Computed values

InSb2Se (space group P21/m)
functional: r²SCAN+rVV10
Fermi-level density of states: 0.22 per eV per atom

PtCuZn (space group Imm2)
functional: DFT-r2SCAN
Fermi-level density of states: 0.29 per eV per atom

Lu5Si3O (space group I4/mcm)
functional: DFT-r2SCAN
Fermi-level density of states: 0.49 per eV per atom

Ag2Zn8Al (space group C2/m)
functional: DFT-r2SCAN
Fermi-level density of states: 0.28 per eV per atom

Ba3Ir4Ga4 (space group I-43m)
functional: DFT-r2SCAN
Fermi-level density of states: 0.82 per eV per atom

Ta2NbRu (space group Fm-3m)
functional: DFT-r2SCAN
Fermi-level density of states: 0.59 per eV per atom

InW3Te3 (space group P63/m)
functional: r²SCAN+rVV10
Fermi-level density of states: 0.063 per eV per atom

Cu4CrTe4 (space group I-42m)
functional: DFT-r2SCAN
Fermi-level density of states: 0.42 per eV per atom